monoclinic In₈Ge₃ (space group C2/m), biaxially strained by +3.6% in the (001) plane, cell otherwise fixed; PBEsol; average nearest-neighbor distance 3.086 Å; shortest In–neighbor distance in the first coordination shell 3.131 Å; maximum distance from In to its first-shell neighbors 3.610 Å